Relaxed structures from a DFT study of these cases:
- Pd in place of one Al atom in the top plane of the Al/Ir-terminated IrAl(110) surface
- Pd in place of one Al atom 2.2 Å below the Al/Ir-terminated IrAl(110) surface
- Pd in place of one Al atom 4.4 Å below the Al/Ir-terminated IrAl(110) surface

They can include metastable forms, forms that only their symmetry keeps from distorting, and reference structures, such as a clean host or a free molecule. Many lattices were held, and may come from another functional. Learned potentials proposed many of the starting structures, and made any amorphous part.

A slab (23 Al, 24 Ir and 1 Pd atoms), relaxed in rev-vdW-DF2 with the first 16 atoms held:
48
Lattice="7.3646 0 0 -2.4549 6.9434 0 0 0 24.1" pbc="T T F"
Al 3.682 0 5.5
Ir 6.137 0.868 5.5
Al 1.227 1.736 5.5
Ir 3.682 2.604 5.5
Al -1.227 3.472 5.5
Ir 1.227 4.34 5.5
Al 3.682 5.207 5.5
Ir -1.227 6.075 5.5
Al 0 0 7.626
Ir 2.455 0.868 7.626
Al 4.91 1.736 7.626
Ir 0 2.604 7.626
Al 2.455 3.472 7.626
Ir 4.91 4.34 7.626
Al 0 5.207 7.626
Ir 2.455 6.075 7.626
Al 1.226 1.734 9.736
Al 6.136 3.471 9.739
Al 3.682 5.207 9.736
Al 1.227 6.943 9.739
Ir 6.136 0.868 9.752
Ir 3.682 2.603 9.75
Ir 1.227 4.339 9.75
Ir -1.228 6.074 9.753
Al 7.364 -0.001 11.901
Ir 2.451 0.865 11.851
Al 4.897 1.744 11.902
Ir -0.002 2.6 11.851
Al 2.454 3.471 11.895
Ir 4.909 4.342 11.851
Al 0.011 5.199 11.902
Ir 2.457 6.077 11.851
Ir 6.123 0.877 13.939
Ir -1.215 6.066 13.939
Al 3.682 0 14.019
Al 1.226 1.734 14.032
Ir 3.67 2.611 13.967
Al 6.136 3.472 14.019
Ir 1.237 4.332 13.967
Al 3.683 5.209 14.032
Ir 2.414 0.791 16.012
Ir -0.061 2.541 16.012
Ir 4.969 4.404 16.013
Ir 2.494 6.154 16.012
Al -0.001 0.001 16.243
Al 4.824 1.797 16.276
Al 0.085 5.148 16.276
Pd 2.454 3.473 16.391

A slab (23 Al, 24 Ir and 1 Pd atoms), relaxed in rev-vdW-DF2 with the first 16 atoms held:
48
Lattice="7.3646 0 0 -2.4549 6.9434 0 0 0 24.1" pbc="T T F"
Al 3.682 0 5.5
Ir 6.137 0.868 5.5
Al 1.227 1.736 5.5
Ir 3.682 2.604 5.5
Al -1.227 3.472 5.5
Ir 1.227 4.34 5.5
Al 3.682 5.207 5.5
Ir -1.227 6.075 5.5
Al 0 0 7.626
Ir 2.455 0.868 7.626
Al 4.91 1.736 7.626
Ir 0 2.604 7.626
Al 2.455 3.472 7.626
Ir 4.91 4.34 7.626
Al 0 5.207 7.626
Ir 2.455 6.075 7.626
Al 3.682 0 9.749
Ir 6.132 0.867 9.744
Al 1.23 1.734 9.739
Ir 3.683 2.598 9.744
Al -1.228 3.471 9.742
Ir 1.227 4.345 9.744
Al 3.68 5.209 9.739
Ir -1.222 6.076 9.744
Ir 0.024 2.587 11.832
Ir 4.886 4.357 11.833
Al 0 0 11.885
Ir 2.463 0.863 11.854
Al 4.921 1.752 11.926
Al 2.455 3.472 11.885
Al -0.011 5.192 11.926
Ir 2.447 6.081 11.854
Ir 6.146 0.828 13.961
Al 1.215 1.746 14.047
Ir 3.642 2.599 13.961
Ir 1.27 4.348 13.962
Al 3.697 5.2 14.047
Ir -1.234 6.119 13.962
Al 3.683 0.001 14.057
Pd -1.226 3.473 14.053
Ir 2.449 0.877 16.071
Ir 0.068 2.559 16.103
Ir 4.845 4.389 16.103
Ir 2.465 6.073 16.071
Al 4.92 1.75 16.241
Al -0.007 5.199 16.241
Al 0.002 0.002 16.374
Al 2.456 3.474 16.374

A slab (23 Al, 24 Ir and 1 Pd atoms), relaxed in rev-vdW-DF2 with the first 16 atoms held:
48
Lattice="7.3646 0 0 -2.4549 6.9434 0 0 0 24.1" pbc="T T F"
Al 3.682 0 5.5
Ir 6.137 0.868 5.5
Al 1.227 1.736 5.5
Ir 3.682 2.604 5.5
Al -1.227 3.472 5.5
Ir 1.227 4.34 5.5
Al 3.682 5.207 5.5
Ir -1.227 6.075 5.5
Al 0 0 7.626
Ir 2.455 0.868 7.626
Al 4.91 1.736 7.626
Ir 0 2.604 7.626
Al 2.455 3.472 7.626
Ir 4.91 4.34 7.626
Al 0 5.207 7.626
Ir 2.455 6.075 7.626
Ir 6.11 0.888 9.71
Ir 3.673 2.611 9.74
Ir 1.238 4.333 9.74
Ir -1.199 6.056 9.71
Al 3.683 0 9.752
Al 1.214 1.717 9.785
Al -1.227 3.472 9.752
Al 3.697 5.227 9.785
Pd 0.002 0.002 11.895
Ir 2.515 0.9 11.887
Al 4.947 1.713 11.914
Ir 0.011 2.67 11.887
Al 2.457 3.473 11.914
Ir 4.903 4.277 11.886
Al -0.033 5.234 11.914
Ir 2.399 6.047 11.886
Ir 6.107 0.895 14.037
Al 1.216 1.719 14.048
Ir 3.677 2.613 14.003
Ir 1.24 4.337 14.003
Al 3.7 5.231 14.047
Ir -1.19 6.055 14.037
Al 3.686 0.003 14.074
Al -1.224 3.475 14.074
Ir 2.466 0.882 16.078
Ir 0.011 2.618 16.078
Ir 4.908 4.336 16.078
Ir 2.453 6.072 16.078
Al 0.005 0.006 16.294
Al 4.905 1.748 16.315
Al 2.46 3.477 16.302
Al 0.014 5.206 16.314
